compound & case & functional & remark & result \\
\hline
added Be atom in a-Ni$_{50}$Zr$_{50}$ & atom relaxed after insertion at the largest voids, unweighted mean over sites & r2SCAN & a learned potential made the glass & Be magnetic moment at the energy minimum 0 Bohr magnetons; d$_{min}$(Be–X) at rest, X = any neighbouring atom 2.14 angstrom \\
an extra Be atom in amorphous WSi2 & relaxed from the largest voids, mean over sites & r2SCAN & a learned potential made the glass & magnetic moment of Be at the saddle point of the lowest-barrier hop 0 Bohr magnetons; distance from Be to its nearest atom at the easiest hop's saddle 2.22 angstrom \\
added Be atom in a-W$_{36}$Si$_{14}$N$_{50}$ & atom relaxed after insertion at the largest voids, unweighted mean over sites & r2SCAN & a learned potential made the glass & Be magnetic moment at the energy minimum 0 Bohr magnetons; d$_{min}$(Be–X) at rest, X = any neighbouring atom 1.64 angstrom \\